* α-cristobalite SiO₂(101) surface with 4.9 single silanol groups per nm², band of the antisymmetric C-H stretch of CH3 bonded to N (the lower in wavenumber of 2 such; 6 modes per cell) at the reacting site after the step Ge-O-H* + Hf(NMe2)4 → Ge-O-Hf(NMe2)3* + HNMe2 (earlier: GeCl4 binds at O-H and loses Cl as HCl, then H2O replaces the grafted group's Cl with OH, releasing HCl (three times)), cell covering 1.6 square nanometres: r²SCAN+rVV10 (remark: the product may have lower forms) ⟨d⟩ of the stretching bonds 1.101 Å, longitudinal interatomic force constant (Cartesian IFC) of the bond 27.4 eV/Å²
* HfO₂(1̄11) (monoclinic, hydroxylated, 2.3 terminal OH + 2.3 bridging OH + 2.3 H₂O per nm²), C atom (in C4H10AlO; bonded to H, O and 2 C) of the adsorbed product of the step O-H* + AlMe2(OiPr) → O-AlMe(OiPr)* + CH4, adsorbed at an areal density of 0.76/nm²: HSE06 ΔSCF on r²SCAN+rVV10 geometries (remark: not checked against measurements; the product may have lower forms) EB(C 1s) − EB(C 1s of C bonded to H, O and 2 C in gaseous AlMe2(OiPr)) -0.44 eV